Calculations on Ba3Mn2O8 [R-3m] (+1.5% uniaxial strain along [0001]) with HSE06 yield a largest on-site spin moment of 1.789 μ_B.

With PBEsol, we obtain for NaY2FeO6 [No. 148] a largest on-site spin moment of 2.333 μ_B.

With PBE+U, we obtain for Ni6ZnO8 [No. 2] a largest on-site spin moment of 1.730 μ_B.

Calculations on Ba5V3Mn2O15 [P-3m1] with r2SCAN yield a largest on-site spin moment of 3.990 μ_B.

With PBEsol, we obtain for AgInFe4O8 [No. 216] (remark: not the ground state; doubtful) a largest on-site spin moment of 3.683 μ_B.

With r2SCAN, we obtain for Ca4Mn6O13 [No. 42] a largest on-site spin moment of 3.490 μ_B.

With PBE+U, we obtain for SrMnSiO4 [No. 19] a largest on-site spin moment of 4.600 μ_B.

With PBEsol, we obtain for VRuO3 [No. 161] a largest on-site spin moment of 0.883 μ_B.